Simulation summary

crystal, space group, system, method, remark, result
trigonal YbAl2Ge2, No. 164, -, HSE06, -, density of states within about 0.4 eV of the Fermi energy 0.113 states/eV per atom
(110)-oriented cubic NiAlGe surface, No. 216, thickness t = 9.9 Å, r²SCAN+rVV10, doubtful, density of states within about 0.2 eV of the Fermi energy 0.319 states/eV per atom
(100)-oriented tetragonal YRu2GeSi surface, No. 107, thickness t = 4.2 Å, PET-OMat-S (machine-learned potential), -, γ_surf 1.93 J/m²
(010)-oriented orthorhombic Ca4AuAgN2 surface, No. 38, thickness t = 5.3 Å, HISS, -, calculated band gap 0.00 eV
monoclinic In3AlNP3, No. 8, -, r2SCAN, -, unit-cell parameter a 6.820 angstrom; length of lattice vector b 3.938 angstrom; unit-cell parameter c 26.00 angstrom
CsGaP, Immm, "(100) surface, 7.7 Å film", r2SCAN, -, calculated minimum vertical band gap 0.903 eV
HfVS2Se2, -, "neutral Vac_Hf in a sheet, periodic cell with 36 atoms", LDA, -, WF 5.76 eV
orthorhombic AgFeF4, No. 63, "Ru_Fe, 1/6 substitution", HSE06, not the ground state; doubtful, calculated largest eigenvalue gap in the neighborhood of the Fermi level 1.815 eV
BiSb2GaSe6, Cm, "sheet, 2 layers", LDA, -, calculated band gap 0.41 eV
(100)-oriented orthorhombic BaAg2HfSe4 surface, No. 23, thickness t = 10.0 Å, LDA, -, CBM depth below vacuum 5.20 eV
Sr3Al2O6, I4/mmm, "(101) surface, 7.4 Å film", TASK, -, ionisation energy 4.39 eV
(10-10)-oriented trigonal Pd2Ga2Al surface, No. 164, thickness t = 11.0 Å, PBEsol, -, density of states within about 0.2 eV of the Fermi energy 0.395 states/eV per atom
tetragonal Sn2Ge5Si5, No. 115, "neutral Cu_i, periodic cell with 48 atoms", r2SCAN, -, displacement d_max of the most displaced host atom 0.041 angstrom
cubic Cu7P, No. 225, "neutral P_Cu (next to 12 Cu), 32-site supercell, μ_P at the P-rich limit", r2SCAN, -, formation enthalpy -0.31 eV
(11-20)-oriented hexagonal YScCTe surface, No. 186, thickness t = 7.3 Å, PBEsol, -, ionisation energy 4.03 eV
rhombohedral barium hydride nitride, No. 160, "neutral H_i, periodic cell with 28 atoms", mBEEF, -, total spin magnetic moment of the cell 1 Bohr magnetons; max. atomic spin moment m_s 0.025 Bohr magnetons
Zr5AgSn3, P63/mcm, "Ga substituting for Sn, 8.33% Ga", r²SCAN+SOC, -, density of states within about 0.4 eV of the Fermi energy 0.661 states/eV per atom
MnFe2Ni2, P4/mmm, -, PBEsol+DMFT, -, max. long-lived d moment (PM state) 3.338 Bohr magnetons; largest instantaneous d-shell magnetic moment 3.532 Bohr magnetons
orthorhombic Nb3Mo13, No. 38, "Mn_Mo (site 6 of 7), 1/26 substitution", PET-OMat-S (machine-learned potential), -, energy of substitution 0.48 eV
monoclinic ordered PtS1.5Se0.5, No. 12, "2D sheet, 1-layer-thick film", r²SCAN+D3(BJ), doubtful, CBM effective mass 0.49 m0
(001)-oriented ullmannite-type IrBiTe surface, -, thickness t = 6.5 Å, TASK, -, CBM depth below vacuum 4.00 eV
CoPS, Pmn21, "(010) surface, 17.5 Å film", PBEsol, -, WF 5.10 eV
TiRh8, I4/mmm, -, PBEsol, without LO-TO splitting, highest phonon wavenumber at q = 0 (without LO–TO splitting) 248 1/cm
trigonal Zr2SnPtS8, No. 164, "substitutional vanadium impurity at the platinum site, 1/4 substitution", SevenNet-l3i5 (machine-learned potential), doubtful: it includes the strain energy of another functional's geometry, energy of substitution -0.87 eV
monoclinic HfMoSn2Se8, No. 12, "2D sheet, 1-layer-thick film", PBEsol, not the ground state; doubtful: it includes the strain energy of another functional's geometry, formation enthalpy -0.46 eV atom⁻¹
(010)-oriented monoclinic ordered Cd0.2Zn0.8S0.4Te0.6 surface, No. 8, thickness t = 4.2 Å, HSE06, -, calculated band gap 3.35 eV
LaYAu4, -, "slab model of the (101) surface, around 10 angstroms thick, outermost gold swapped out for silver", PBEsol, -, WF 4.05 eV
Ag2CrO2, -, "(10-10) film, about 10 Å thick, with Na for the outermost Ag", r2SCAN, -, calculated band gap 0.00 eV
Ca2Mg2Cu, R-3m, -, PBEsol, -, formation enthalpy -0.04 eV atom⁻¹
Ba5Sr2Ca5, C2/m, "La substituting for Sr, 1 in 6", EV93, -, density of states within about 0.4 eV of the Fermi energy 1.514 states/eV per atom
(010)-oriented monoclinic lithium metaplumbate surface, No. 15, thickness t = 4.6 Å, HSE06, -, ionisation energy 6.12 eV
Pd2In, Pnma, "(001) surface, 8.2 Å film", HSE12s, doubtful: it includes the strain energy of another functional's geometry, γ_surf 1.27 J/m²